First-principles data

bare (0001)-oriented ruthenium surface, surface Ru atom (bonded to 9 Ru, and to Cl of the adsorbate; level with the adsorbate-free surface's top heavy atom; one of 7 alike) beside the adsorbed product of the step TiCl4 → TiCl3* + Cl*, 0.99 nm⁻² coverage / r2SCAN on r2SCAN+rVV10 geometries (remark: the product may have lower forms) / initial-state Bader charge of Ru (no core hole) 0.04 e / net Bader charge of the core-ionized ruthenium atom, core-hole charge included -0.23 e / spread of the Ru 3d5/2 initial-state shifts across like atoms (highest minus lowest) 0.10 eV